Computed values

Rb₃NiO₂ (P4₂/mnm, no. 136) / DFT-r2SCAN / mass density: 4.01 g cm⁻³ / E_hull (compound itself excluded from the hull): -26 meV per atom / E_coh per atom: 3.21 eV/atom
Mn2TiSi (Fm-3m) / DFT-PBE / mass density: 6.39 g cm⁻³ / E_hull (compound itself excluded from the hull): 20 meV per atom / E_coh per atom: 4.92 eV/atom / DOS at EF: 0.72 per eV per atom
boron trifluoride (BF₃) (P4₁2₁2, no. 92) / r2SCAN+D4 / mass density: 2.15 g cm⁻³ / E_hull (compound itself excluded from the hull): -552 meV per atom; vs measured: BF3 (phase not stated): density = 1.87 g/cm³ (143 K, solid, relative density)
Th₃Ni₂PdIn₃ (P6̄2m, no. 189), no spin / DFT-r2SCAN / mass density: 10.57 g cm⁻³ / E_coh per atom: 4.88 eV/atom / DOS at EF: 0.53 per eV per atom
ThFe₃B₂ (P6/mmm, no. 191) / DFT-r2SCAN / mass density: 9.51 g cm⁻³ / E_hull (compound itself excluded from the hull): 125 meV per atom / E_coh per atom: 5.54 eV/atom / DOS at EF: 0.83 per eV per atom
TlSiI₃ (R3c, no. 161) / DFT-r2SCAN / mass density: 4.84 g cm⁻³ / E_hull (compound itself excluded from the hull): 198 meV per atom / E_coh per atom: 2.43 eV/atom
PbCu6O8 (Fm-3m) / DFT-r2SCAN / mass density: 6.04 g cm⁻³ / E_hull (compound itself excluded from the hull): 5 meV per atom / E_coh per atom: 4.06 eV/atom; vs measured: density = 6.1 g/cm³ (murdochite, calculated from unit cell, X-ray)
Cs₃AcF₆ (R3, no. 146) / DFT-r2SCAN / mass density: 4.56 g cm⁻³ / E_hull (compound itself excluded from the hull): 56 meV per atom / E_coh per atom: 4.59 eV/atom
MgBeO2 (P3121) / DFT-r2SCAN / mass density: 3.13 g cm⁻³ / E_hull (compound itself excluded from the hull): 152 meV per atom / E_coh per atom: 5.62 eV/atom
TlBa2SbO6 (C2/m) / DFT-r2SCAN / mass density: 7.74 g cm⁻³ / E_hull (compound itself excluded from the hull): -46 meV per atom / E_coh per atom: 4.69 eV/atom
NH₄CuCl₃ (P222, no. 16) / r2SCAN+rVV10 / mass density: 2.39 g cm⁻³ / E_hull (compound itself excluded from the hull): 46 meV per atom / E_coh per atom: 3.16 eV/atom; vs measured: NH4CuCl3 (P21/c): density = 2.42 g/cm³
NaBeAs (P6₃/mmc, no. 194) / DFT-r2SCAN / mass density: 3.17 g cm⁻³ / E_hull (compound itself excluded from the hull): -126 meV per atom / E_coh per atom: 3.12 eV/atom; vs measured: density = 3.16 g/cm³ (Ni2In type, directly measured density)
Si₃H₂(NH₂)NCl₆ (P1, no. 1) / r2SCAN+D4 / mass density: 1.82 g cm⁻³
TlInBr₂ (Amm2, no. 38) / DFT-r2SCAN / mass density: 5.93 g cm⁻³ / E_coh per atom: 2.66 eV/atom
ZrPt₄ (P4/m, no. 83) / DFT-PBE / mass density: 17.64 g cm⁻³ / E_hull (compound itself excluded from the hull): 23 meV per atom / E_coh per atom: 6.50 eV/atom / DOS at EF: 0.67 per eV per atom
BaV₂F₆ (P6₃/mmc, no. 194) / r2SCAN+U / mass density: 4.02 g cm⁻³